Calculated properties

Crystal  Symmetry  Theory  Result
Ga2PdRh  No. 123  r2SCAN  lightness in the CIE L*a*b* color space 72; a* 2; b* (CIELAB color) -2; C* (CIELAB color) 3
Zr(HPO3)2 (zirconium phosphite)  No. 147  r²SCAN+rVV10  E_hull 0.0 meV/atom; atomization energy per atom 5.50 eV per atom; crystal density 3.08 g/cm³
Sc5Si2Bi2  Cmce  r2SCAN  lightness in the CIE L*a*b* color space 72; a* 2; b* (CIELAB color) 3; C* (CIELAB color) 3
GdAgCs2Cl6  No. 225  r²SCAN+rVV10  mean Gd spin moment together with the spin it induces in its surroundings 7 μB
Ga4NiCoY2  No. 38  r2SCAN  density of states at the Fermi energy 0.53 per eV per atom
NiGeB2O6  No. 148  r²SCAN+U  Vzz(O) -9.73 ×10²¹ V/m²; EFG asymmetry parameter η at the O site 0.60; abs(CQ) for O 6.02 MHz; highest-frequency O NQR line 1.70 MHz
NiAgNa2F6  No. 14  r²SCAN+U shifted to the HSE06 gap  principal refractive index at 589 nm (axis nearly normal to the ab plane) 1.75; 589 nm refractive index along an indicatrix axis inclined at 5° to a 2.61; index of refraction for b-polarized light (589 nm) 2.67
YZr5Si5O24P  No. 21  r2SCAN  3p orbital population per P atom (occupied states) 1.0; normalized first moment of the occupied P 3p projected density of states about the VBM -5.56 eV; 2p orbital population per O atom (occupied states) 5.0; normalized first moment of the occupied O 2p projected density of states about the VBM -2.63 eV